B3LYP-D4/C-PCM gives the first transition state in the aqueous cleavage of the In-O bond of In(OH)2(H2O)-OGa(OH)2(H2O) (a cluster model of an oxide of In, Ga, Zn or Sn, such as IGZO or ITO) by HF with H3O⁺ (3 further explicit waters, etchant at 1 mol/L, its parts already together, a path on which the metal first binds the new group; at this point: In-F forms) a In-O distance (bond to the leaving group) of 2.200 Å, a magnitude of the imaginary frequency of 125 cm-1, a In-F distance (forming bond) of 2.544 Å and an angle between the forming bond and the bond to the leaving group of 144 degrees.
B3LYP-D4/C-PCM predicts that the second intermediate in the aqueous cleavage of the In-O bond of [In(OH)3-OSi(OH)3]⁻ (a cluster model of a silicate of In) by HF with H3O⁺ (3 further explicit waters, etchant at 1 mol/L, its parts already together, a path on which the metal first binds the new group; at this point: with the bond whole and a new group other than water on the metal) has a In-O distance (bond to the leaving group) of 2.372 Å, a In-F distance (new bond) of 2.081 Å and an angle between the new bond and the bond to the leaving group of 178 degrees.
ωB97X-D3(BJ) predicts that gaseous In(hfac)⁻ (doublet, anion of: (hexafluoroacetylacetonato)indium) has a In-O distance (center to ligand) of 2.159 Å and a O-In-O angle of 87 degrees.
B3LYP-D4/C-PCM gives the first intermediate in the aqueous cleavage of the In-O bond of In(OH)2(H2O)-OSn(OH)3 (a cluster model of an oxide of In, Ga, Zn or Sn, such as IGZO or ITO) by H2O2 (keeping its O-O bond) (3 further explicit waters, etchant at 1 mol/L, a path on which the metal first binds the new group; at this point: with the bond whole and a new group other than water on the metal) a In-O distance (bond to the leaving group) of 2.183 Å.
B3LYP-D4/C-PCM predicts that the second transition state in the aqueous cleavage of the In-O bond of In(OH)2(H2O)-OZn(OH)(H2O)2 (a cluster model of an oxide of In, Ga, Zn or Sn, such as IGZO or ITO) by HF with H3O⁺ (3 further explicit waters, etchant at 1 mol/L, its parts already together, a path on which the metal first binds the new group; at this point: 2 H transfers) has a In-O distance (bond to the leaving group) of 2.364 Å and a magnitude of the imaginary frequency of 824 cm-1.
PBE0-D3(BJ) gives gaseous In(OAc) a In-O distance (centre to ligand) of 2.318 Å, an intrinsic atomic orbital charge on the central In of 0.57 e and a Bader charge on the central In of 0.76 e.
ωB97X-D3(BJ) gives gaseous In(OH)2 (name: dihydroxoindium) a In-O distance (center to ligand) of 1.999 Å and a O-In-O angle of 114 degrees.
ωB97X-D3(BJ) gives gaseous In(O)H⁻ (doublet, anion of: hydridooxoindium) a In-O distance of 1.917 Å, a In-H distance of 1.834 Å and a H-In-O angle of 123 degrees.
B3LYP-D4/C-PCM predicts that the first transition state in the aqueous cleavage of the In-O bond of In(OH)2(H2O)-OSi(OH)3 (a cluster model of a silicate of In) by F⁻ (3 further explicit waters, etchant at 1 mol/L, a path on which the metal first binds the new group; at this point: In-F forms) has a In-O distance (bond to the leaving group) of 2.054 Å, a magnitude of the imaginary frequency of 93 cm-1, a In-F distance (forming bond) of 2.897 Å and an angle between the forming bond and the bond to the leaving group of 82 degrees.
ωB97X-D3(BJ) gives gaseous In(acac) (name: (acetylacetonato)indium) a In-O distance (center to ligand) of 2.228 Å and a O-In-O angle of 80 degrees.
B3LYP-D4/C-PCM gives the transition state in the aqueous cleavage of the In-O bond of In(OH)2(H2O)-OIn(OH)2(H2O) (a cluster model of In2O3) by water (3 further explicit waters, in pure water, hydrolysis; at this point: In-O breaks) a In-O distance (bond to the leaving group) of 2.981 Å and a magnitude of the imaginary frequency of 107 cm-1.
B3LYP-D4/C-PCM predicts that the transition state in the aqueous cleavage of the In-O bond of In(OH)2(H2O)-OSn(OH)3 (a cluster model of an oxide of In, Ga, Zn or Sn, such as IGZO or ITO) by acid hydrolysis with H3O⁺ (3 further explicit waters, etchant at 1 mol/L, hydrolysis; at this point: In-O breaks) has a In-O distance (bond to the leaving group) of 2.963 Å and a magnitude of the imaginary frequency of 107 cm-1.
ωB97X-D3(BJ) gives gaseous In(hfac)⁺ (doublet, cation of: (hexafluoroacetylacetonato)indium) a In-O distance (center to ligand) of 2.623 Å and a O-In-O angle of 66 degrees.
B3LYP-D4/C-PCM gives the first transition state in the aqueous cleavage of the In-O bond of In(OH)2(H2O)-OSi(OH)3 (a cluster model of a silicate of In) by HF (3 further explicit waters, etchant at 1 mol/L, a path on which the metal first binds the new group; at this point: In-F forms) a In-O distance (bond to the leaving group) of 2.056 Å, a magnitude of the imaginary frequency of 114 cm-1, a In-F distance (forming bond) of 2.762 Å and an angle between the forming bond and the bond to the leaving group of 82 degrees.
B3LYP-D4/C-PCM predicts that the first transition state of In-O bond breaking in the aqueous etching of In₂O₃ by HF (modeled with the In(OH)₂(H₂O)-OIn(OH)₂(H₂O) cluster) (3 further explicit waters, etchant at 1 mol/L, a path on which the metal first binds the new group; at this point: In-F forms) has a In-O distance (bond to the leaving group) of 2.129 Å, a magnitude of the imaginary frequency of 92 cm-1, a In-F distance (forming bond) of 2.847 Å and an angle between the forming bond and the bond to the leaving group of 86 degrees.
ωB97X-D3(BJ) predicts that gaseous In(OiPr)3⁻ (doublet, anion of: triisopropoxoindium) has a In-O distance (center to ligand) of 2.084 Å, a smallest O-In-O angle of 105 degrees and a largest O-In-O angle of 106 degrees.
B3LYP-D4/C-PCM gives the first transition state in the aqueous cleavage of the In-O bond of In(OH)2(H2O)-OIn(OH)2(H2O) (a cluster model of In2O3) by H2O2 (keeping its O-O bond) (3 further explicit waters, etchant at 1 mol/L, a path on which the metal first binds the new group; at this point: In-O forms) a In-O distance (bond to the leaving group) of 2.147 Å, a magnitude of the imaginary frequency of 87 cm-1, a In-O distance (forming bond) of 3.203 Å and an angle between the forming bond and the bond to the leaving group of 74 degrees.
B3LYP-D4/C-PCM predicts that the second intermediate in the aqueous cleavage of the In-O bond of In(OH)2(H2O)-OSi(OH)3 (a cluster model of a silicate of In) by F⁻ (3 further explicit waters, etchant at 1 mol/L, a path on which the metal first binds the new group; at this point: with the bond whole and a new group other than water on the metal) has a In-O distance (bond to the leaving group) of 2.370 Å, a In-F distance (new bond) of 2.094 Å and an angle between the new bond and the bond to the leaving group of 179 degrees.
B3LYP-D4/C-PCM gives the second transition state in the aqueous cleavage of the In-O bond of In(OH)2(H2O)-OIn(OH)2(H2O) (a cluster model of In2O3) by two HF (3 further explicit waters, etchant at 1 mol/L, its parts already together, a path on which the metal first binds the new group; at this point: In-O breaks) a In-O distance (bond to the leaving group) of 3.044 Å and a magnitude of the imaginary frequency of 87 cm-1.
ωB97X-D3(BJ) predicts that gaseous In(O)H⁺ (doublet, cation of: hydridooxoindium) has a In-O distance of 1.934 Å, a In-H distance of 1.644 Å and a H-In-O angle of 180 degrees.
B3LYP-D4/C-PCM gives the second intermediate in the aqueous cleavage of the In-O bond of In(OH)2(H2O)-OZn(OH)(H2O)2 (a cluster model of an oxide of In, Ga, Zn or Sn, such as IGZO or ITO) by HF (3 further explicit waters, etchant at 1 mol/L, a path on which the metal first binds the new group; at this point: with the bond whole and a new group other than water on the metal) a In-O distance (bond to the leaving group) of 2.474 Å, a In-F distance (new bond) of 2.080 Å and an angle between the new bond and the bond to the leaving group of 176 degrees.
ωB97X-D3(BJ) gives gaseous In(O2CH)⁺ (doublet, cation of: (formato)indium) a In-O distance (center to ligand) of 2.173 Å and a O-In-O angle of 61 degrees.
B3LYP-D4/C-PCM gives the second intermediate in the aqueous cleavage of the In-O bond of In(OH)2(H2O)-OGa(OH)2(H2O) (a cluster model of an oxide of In, Ga, Zn or Sn, such as IGZO or ITO) by oxalic acid (3 further explicit waters, etchant at 1 mol/L, a path on which the metal first binds the new group; at this point: with the bond whole and a new group other than water on the metal) a In-O distance (bond to the leaving group) of 2.208 Å.
B3LYP-D4/C-PCM gives In(OH)₂(H₂O)–OSi(OH)₃ in an aqueous environment (reactant, before attack at the bond written as a dash) a In-O distance (bond to the leaving group) of 2.059 Å.
B3LYP-D4/C-PCM predicts that the second intermediate in the aqueous cleavage of the In-O bond of In(OH)2(H2O)-OZn(OH)(H2O)2 (a cluster model of an oxide of In, Ga, Zn or Sn, such as IGZO or ITO) by H2O2 (keeping its O-O bond) (3 further explicit waters, etchant at 1 mol/L, a path on which the metal first binds the new group; at this point: with the bond whole and a new group other than water on the metal) has a In-O distance (bond to the leaving group) of 2.162 Å.
B3LYP-D4/C-PCM gives the first transition state in the aqueous cleavage of the In-O bond of In(OH)2(H2O)-OIn(OH)2(H2O) (a cluster model of In2O3) by oxalic acid (3 further explicit waters, etchant at 1 mol/L, a path on which the metal first binds the new group; at this point: In-O forms) a In-O distance (bond to the leaving group) of 2.124 Å, a magnitude of the imaginary frequency of 90 cm-1, a In-O distance (forming bond) of 2.992 Å and an angle between the forming bond and the bond to the leaving group of 84 degrees.
PBE0-D3(BJ) predicts that gaseous In(OH) has a In-O distance (centre to ligand) of 2.022 Å, an intrinsic atomic orbital charge on the central In of 0.55 e and a Bader charge on the central In of 0.71 e.
B3LYP-D4/C-PCM gives the first intermediate in the aqueous cleavage of the In-O bond of In(OH)2(H2O)-OSi(OH)3 (a cluster model of a silicate of In) by HF (3 further explicit waters, etchant at 1 mol/L, a path on which the metal first binds the new group; at this point: with the bond whole and a new group other than water on the metal) a In-O distance (bond to the leaving group) of 2.130 Å, a In-F distance (new bond) of 2.067 Å and an angle between the new bond and the bond to the leaving group of 170 degrees.
B3LYP-D4/C-PCM gives the first transition state in the aqueous cleavage of the In-O bond of In(OH)2(H2O)-OSn(OH)3 (a cluster model of an oxide of In, Ga, Zn or Sn, such as IGZO or ITO) by HF (3 further explicit waters, etchant at 1 mol/L, a path on which the metal first binds the new group; at this point: In-F forms) a In-O distance (bond to the leaving group) of 2.173 Å, a magnitude of the imaginary frequency of 105 cm-1, a In-F distance (forming bond) of 2.926 Å and an angle between the forming bond and the bond to the leaving group of 98 degrees.
B3LYP-D4/C-PCM gives the second intermediate in the aqueous cleavage of the In-O bond of In(OH)2(H2O)-OZn(OH)(H2O)2 (a cluster model of an oxide of In, Ga, Zn or Sn, such as IGZO or ITO) by H3PO4 (3 further explicit waters, etchant at 1 mol/L, a path on which the metal first binds the new group; at this point: with the bond whole and a new group other than water on the metal) a In-O distance (bond to the leaving group) of 2.370 Å.
B3LYP-D4/C-PCM gives the second intermediate in the aqueous cleavage of the In-O bond of In(OH)2(H2O)-OIn(OH)2(H2O) (a cluster model of In2O3) by H2PO4⁻ (3 further explicit waters, etchant at 1 mol/L, a path on which the metal first binds the new group; at this point: with the bond whole and a new group other than water on the metal) a In-O distance (bond to the leaving group) of 2.200 Å.
B3LYP-D4/C-PCM gives the third transition state in the aqueous cleavage of the In-O bond of [In(OH)3-OSi(OH)3]⁻ (a cluster model of a silicate of In) by H2O2 (keeping its O-O bond) (3 further explicit waters, etchant at 1 mol/L, a path on which the metal first binds the new group; at this point: In-O breaks) a In-O distance (bond to the leaving group) of 3.049 Å and a magnitude of the imaginary frequency of 47 cm-1.